Calculated properties

Task: estimate the HSE06 result for monoclinic hafnium molybdate (C2/c) (+1.5% [100] uniaxial strain).
Answer: calculated bandgap 4.44 eV

Task: estimate the GW (G0W0 from r2SCAN) result for trigonal potassium indium tungstate (P-3m1).
Answer: calculated bandgap 6.92 eV

Q: What does HSEsol give for Hf2Mn3Ir (R-3m) (-2% biaxial strain in the (11-20) plane) (remark: not the ground state)?
A: The calculated bandgap is 0.00 eV.

Task: estimate the PBEsol+SOC result for orthorhombic Au5Mn (Cmmm).
Answer: calculated bandgap 0.00 eV

Task: estimate the optB88-vdW result for tetragonal AlMo2Ru (P4mm).
Answer: calculated bandgap 0.00 eV

Q: What does HSE12s give for W2P (I4/mcm)?
A: The calculated bandgap is 0.00 eV.

Q: What does HSE03 give for tetragonal CdNaRbSe2 (I-4m2)?
A: The calculated bandgap is 1.86 eV.

Q: What does PBEsol give for trigonal Ga3NPSb (P3m1) (at p = 6 GPa)?
A: The calculated bandgap is 0.00 eV.

Q: What does DD-RSH-CAM give for tetragonal BrCs2IO8 (I-4m2)?
A: The calculated bandgap is 8.15 eV.

Task: estimate the HSE06 result for tetragonal OSSb (I4/mmm) (-1% [110] uniaxial strain) (remark: doubtful).
Answer: calculated bandgap 0.40 eV

Task: estimate the HISS result for cubic AgBaBiSr (F-43m).
Answer: calculated bandgap 0.28 eV

Measurements on unstrained SiC (6H, P63mc) find a band gap of 3.0 eV (300 K).
Task: estimate the ωB97X result for SiC (P-6m2) (+1% uniaxial strain along [11-20]).
Answer: calculated bandgap 7.12 eV